Task: estimate the r2SCAN ΔSCF on r2SCAN+rVV10 geometries result for a C atom (in C2H5; bonded to 3 H and C) of reacted GaEt3 (split into C4H10Ga (on O) and C2H5 (on Ga)) on bare a-InGaZnO₄ surface (at a coverage of 0.86/nm²) (remark: not checked against measurements; one small patch, and a learned potential made the glass; other products may be lower).
Answer: core-level C 1s binding-energy shift (relative to C bonded to 3 H and C in gaseous GaEt3) -0.21 eV, initial-state part of the C 1s shift (relative to C bonded to 3 H and C in gaseous GaEt3) 0.90 eV and final-state (screening) part of the C 1s shift (relative to C bonded to 3 H and C in gaseous GaEt3) -1.11 eV